Li2GaInO4 (C2/m); HSE06; calculated band-gap energy 4.51 eV
Pb2LaTaO6 (C2/m, monoclinic); LDA; calculated band-gap energy 1.77 eV